Computed values

trigonal Sr2CaSb2 (P-3m1); LDA; V/N: 34.3 Å^3/atom
Ag5Al (P4/mmm), +0.75% uniaxial strain along [100]; PET-OMAD-S (machine-learned potential); strain energy Es: 0.250 meV per atom; uniaxial stress σ (positive in tension): 0.627 GPa